Simulation summary

Compound & Symmetry & Theory & Remark & Excess enthalpy over a mechanical mixture of I4/mmm CoNi$_{3}$ and I4/mmm FeNi$_{3}$ [meV/atom] \\
\hline
Fe$_{3}$CoNi$_{12}$ & Amm2 & HISS & doubtful: it includes the strain energy of another functional's geometry & -1.842 \\
FeCoNi$_{6}$ & Cmcm & HSE06 & doubtful: it includes the strain energy of another functional's geometry & 2.079 \\